DFT (r2SCAN) gives tetragonal Ti2Ta3C3N2 [I4/mmm] a formation energy from the elements of -1.15 eV per atom.